Simulation summary

NbVO$_5$ (P2$_1$/m, no. 11) by r2SCAN+rVV10 → bulk modulus 60 GPa
Hf$_2$ZrO$_6$ (P2$_1$/c, no. 14) by HSE06 hybrid DFT (remark: without LO-TO splitting) → highest zone-center phonon 809 cm-1
(CS$_2$)(S$_{12}$) (R-3m, no. 166) by r2SCAN+rVV10 → density 2.01 g/cm³, energy above competing phases 65 meV/atom, cohesive energy 3.32 eV/atom
ErMgPd (P-62m, no. 189), $\mathrm{H_{i}}$ by r2SCAN meta-GGA (remark: 4f moments left out) → binding energy of one added H atom 0.45 eV, volume that one added H atom takes up 2.5 Å³, change of the cell's net moment with one H atom added 0.00 μB
K2Au3Te3 (P63/mcm) by r2SCAN meta-GGA → density 6.19 g/cm³, energy above competing phases 55 meV/atom, cohesive energy 2.90 eV/atom, states at Fermi level 0.17 per eV per atom
Ba2SrH4Cl2 (I4/mmm) by DD-RSH-CAM with spin-orbit coupling → theoretical excess of the least direct gap over the band gap by DD-RSH-CAM 0.51 eV
Ni$_2$TiRe$_2$TeO$_{14}$ (P-31c, no. 163) by r2SCAN+U+rVV10 → theoretical band gap 2.76 eV
V$_3$(PO$_4$)$_2$ (vanadium(II) phosphate) (R-3m, no. 166) by HSE06 hybrid DFT → theoretical band gap 3.74 eV
Pb3CdRu4O14 (R-3m), (12-32) surface by r2SCAN meta-GGA → surface energy 1.08 J/m2
Ti$_2$TaN$_3$ (P6$_3$/mmc, no. 194), (20-21) face by r2SCAN meta-GGA → surface energy 2.27 J/m2
ZrTi$_2$O$_6$ (P1, no. 1) by HSE06 hybrid DFT → theoretical least direct gap 4.44 eV, theoretical band gap with spin-orbit coupling 4.44 eV, density 4.83 g/cm³, energy above competing phases 46 meV/atom [observed: ZrTi2O6 (srilankite, Pbcn): density 4.77 g/cm³]
BaNd$_2$Ir$_2$H$_{12}$Te (C2/m, no. 12) by r2SCAN meta-GGA → formation energy -0.72 eV/atom
L10 PtZn (P4/mmm, no. 123), (101) face by DFT (PBEsol) → surface energy 1.56 J/m2
CuAlSn$_2$P$_4$ (Pmn2$_1$, no. 31) by r2SCAN+rVV10 → formation energy -0.26 eV/atom
GdYBi$_{16}$As$_6$Te$_{18}$ (P1, no. 1) by r2SCAN+rVV10 → volume 33.1 Å³/atom
ordered BaHf$_{0.5}$Ti$_{0.5}$O$_3$ (Fm-3m, no. 225) by the study of doping limits (r2SCAN, against HSE06's band edges) → p-type doping limit above the valence-band top 0.85 eV, n-type doping limit below the conduction-band bottom -0.56 eV